First-principles data

When a F–C defect pair (F_O–C_Si) in α-quartz silica (No. 154) (charge 0, spin 1/2, about C1 symmetry, nucleus: O with 1 C at 1.34 Å and 1 Si at 1.60 Å, 1.34 Å from the atom with the most spin) is calculated with DD-PBE0 on HSE06 geometries, the a_iso(¹⁷O) is -42.0 MHz, the A_dip(¹⁷O) (A∥ = A_iso + 2A_dip) is -15.4 MHz, the C_Q(¹⁷O) is -10.4 MHz and the spin density integrated over the atom's Voronoi cell is 0.086 electrons.